DFT results

| Compound | Space group | Case | Functional | Remark | Result |
|---|---|---|---|---|---|
| amorphous In2O3 | - | H atom (neighbours In at 1.76 Å (which has 4 O); nearest O at 2.52 and 2.60 Å) at an O vacancy with one H 2.1 Å away (charge -1; as H on metal; the missing O was bonded to 3 In; the metals nearest to the vacant site are In at 1.6 Å, In at 1.8 Å, In at 2.1 Å, In at 3.6 Å and In at 3.8 Å) | HSE06 on r2SCAN geometries | such values missed their lab check, which had only other elements; a learned potential made the glass; it may ionize in a larger cell; metals trap two of the electrons, and in HSE06 such forms are almost never as stable as charge +1 | electric quadrupole coupling constant C_Q of the ²H nucleus 0.050 MHz; asymmetry parameter of the nuclear quadrupole interaction 0.14 |
| gas-phase protonolysis TS for MoCl<sub>3</sub>F + HF → MoCl<sub>2</sub>F<sub>2</sub> + HCl | - | via the spin-triplet route | ωB97X-D3(BJ) | - | magnitude of ν<sub>imag</sub> 109 cm-1; Σq_Hirshfeld (atoms of reactant 1) -0.06 e; net spin population on the first reactant fragment 1.98 |
| amorphous In-Ga-O with In:Ga = 2:1 | - | O atom (neighbours Ga at 1.84 Å (which has 4 O), Ga at 1.89 Å (4 O), In at 2.18 Å (5 O); 3.05 Å from the defect) at an O vacancy holding one H (charge -1; as H on metal; the missing O was bonded to 1 In and 2 Ga; nearest metals In at 1.5 Å, Ga at 2.1 Å, Ga at 2.1 Å, In at 3.2 Å and Ga at 3.4 Å) | r2SCAN ΔSCF | not checked against measurements; a learned potential made the glass; the structure isn't a minimum in HSE06; it may ionize in a larger cell; metals trap two of the electrons, and in HSE06 such forms are almost never as stable as charge +1; without the cell's charged background, about 0.2 eV higher per unit of positive charge | oxygen 1s core-level binding energy minus its mean value in the film without defects 0.51 eV |
| interstitial F in amorphous In-Zn oxide (In:Zn = 5:1) | - | at a site where it rests at charge -1 as a fluoride ion, with F bonded to In at 2.16 Å, In at 2.24 Å, In at 2.27 Å, Fermi level at the conduction band minimum, against ½F2 | HISS | a learned potential made the glass; not checked against measurements; one site in one model; includes a lasting rearrangement of the glass | defect formation energy E^f[X^q] for q = -1 -3.55 eV |
| reaction Ru(CH2CHCH2)2(cod)(g) + 3 HCHO(g) → Ru(s) + 7 C2H2(g) + 3 CO(g) + 7 H2(g) | - | cod: 1,5-cyclooctadiene | ωB97M-V with measured sublimation enthalpies | this method missed its lab check | reaction enthalpy ΔH at T = 298 K 14.66 eV |
| the reactant complex of the gas-phase ligand exchange Ru(CH3)2Cl2 + Al(CH3)3 → Ru(CH3)3Cl + Al(CH3)2Cl | - | triplet | PW6B95-D3(BJ)//ωB97X-D3(BJ) | not checked against measurements | H<sub>rel</sub> (298 K, separated reactants as zero) -76.5 kJ/mol |
| interstitial H in amorphous In-Ga-Zn oxide (In:Ga:Zn = 10:1:1) | - | 177-atom sample no. 1 | HSE06 (relaxed in HSE06) + transition-state theory with r2SCAN prefactors | a learned potential made the glass; the activation energy is too high, to judge by measurements | log₁₀(D / cm² s⁻¹) in charge state +1 at 100 °C -22.4; log₁₀(D / cm² s⁻¹) in charge state +1 at 200 °C -17.8; log₁₀(D / cm² s⁻¹) in charge state +1 at 300 °C -14.8; log₁₀(D / cm² s⁻¹) in charge state +1 at 400 °C -12.7 |
| MoP | P-6m2, #187 | suspended (11-20)-oriented film, 1.13 nm in thickness,, slab of 7 atomic layers, ordered F adlayer (5.6 atoms/nm²) on the top surface, 300 K, transport along [1-100] | RPBE on rescaled r2SCAN geometries | not checked against measurements; functionals differ widely on its moments | G<sub>ball</sub>/W (ΔE<sub>F</sub> = -0.2 eV) 4.04 G₀/nm; G<sub>ball</sub>/W (ΔE<sub>F</sub> = -0.1 eV) 2.90 G₀/nm; G<sub>ball</sub>/W (ΔE<sub>F</sub> = +0.1 eV) 3.37 G₀/nm; G<sub>ball</sub>/W (ΔE<sub>F</sub> = +0.2 eV) 3.17 G₀/nm |
| o-HfO<sub>2</sub> | Pca2<sub>1</sub>, #29 | complex of the H interstitial and Al incorporated on the Hf sublattice, charge +1, spin 1/2, about C1 symmetry, nucleus: Al with 5 O at 1.85 to 1.97 Å and 1 H at 2.12 Å, part of the defect, 2.47 Å from the atom with the most spin | DD-PBE0 on HSE06 geometries | a lower, rearranged state exists; the electron may be partly the host's own | quadrupole coupling constant C<sub>Q</sub>(²⁷Al) 5.48 MHz; N↑ − N↓ in the atom's Voronoi cell 0.000 electrons |
| the second transition state in the aqueous cleavage of the Si-O bond of Si(OH)3-OAs(OH)2 (a cluster model of arsenic-doped oxide) by H3PO4 with H3O⁺ | - | 3 further explicit waters, etchant at 1 mol/L, its parts already together, associative path; at this point: Si-O breaks and 2 H transfers | ωB97M-V/SMD//B3LYP-D4 | - | bond order (Wiberg) of the Si–O linkage to the departing fragment 0.49; intrinsic atomic orbital partial charge on the central silicon atom 1.87 e; charge of the departing O atom in the intrinsic atomic orbital basis -0.84 e |
| TiTaN2 | I41/amd | Mg migration by the interstitial mechanism, an ordered alloy | PBEsol on r2SCAN geometries | not checked against measurements; a lower, disordered structure isn't counted | activation energy for migration in the [010] direction 1.32 eV; E<sub>m</sub> (3D) 1.33 eV; formation energy of the highest transition state for Mg migration, referenced to bulk Mg 9.61 eV; energy of the true interstitial relative to the lowest-energy configuration, in which it occupies a host site 0.81 eV; E<sub>m</sub> for the direct interstitial mechanism, solute never residing on a host site 0.52 eV |
| interstitial H near the GeO<sub>2</sub>/Ge(001) interface | - | 0.1 Å into the Ge from interface 2, bonded to 1 O at charge +1, bonded to 1 O at charge -1 | HSE06 | one site in one model | net spin moment, q = +1 0.00 μB; length of the shortest bond formed by the H atom, with O, charge state +1 0.969 Å; IAO charge on the hydrogen atom (q = +1) 0.43 e |
| (101) surface of α-cristobalite SiO<sub>2</sub> with 4.9 Q³ silanols/nm² | - | band of the C-C stretch of CH bonded to two C and Hf (the higher in wavenumber of 2 such; 2 modes per cell) at the reacting site before the step O-Hf(C5H5)(NMe2)(OH)* + H2O → O-Hf(C5H5)(OH)2* + HNMe2 (earlier: HfCp(NMe2)3 binds at O-H and loses NMe2 as HNMe2, then H2O replaces the grafted group's NMe2 with OH, releasing HNMe2), 1.6 nm² supercell | PBEsol | such values missed their lab check in r2SCAN+rVV10 | intensity-weighted mean harmonic frequency 1374 cm-1 |
| adsorbed CHNH on the Al/Cu-terminated (001) facet of the η2 phase of CuAl (lattice parameters a > c > b) | - | - | rev-vdW-DF2 | - | q<sub>ads</sub> (Bader) -1.00 e; ΔΦ<sub>ads</sub> at an area of 1.23 nm² per adsorbate -0.36 eV; largest harmonic frequency of the adsorbed species 3329 cm-1 |
| amorphous 3:1:1 indium-gallium-zinc oxide | - | O atom (bonded to 2 In and 2 Zn at 1.94 to 2.45 Å), pristine structure from quench run 6 | LAK on r2SCAN geometries | such values missed their lab check; a learned potential made the glass; the sign means little, as η is near 1 | C_Q(¹⁷O) -3.48 MHz |
| reaction H<sub>2</sub>* → 2 H* on Al-terminated Al<sub>3</sub>Ta(110) precovered with 8.6 Cl per nm² | - | 1.4 nm² surface supercell | rev-vdW-DF2 | the layer has a lower arrangement that the search missed; the surface itself rearranges; may include a further rebuilding of the surface; the saddle is mainly another motion than the bond's breaking | d<sub>TS</sub>(H–H) of the breaking bond 0.78 Å; modulus of the imaginary harmonic frequency of the transition structure on a rigid slab 567 cm-1; net Bader charge of the adsorbate at the transition state -0.05 e; ΔE<sub>ZPE</sub>‡ for the forward reaction 0.02 eV |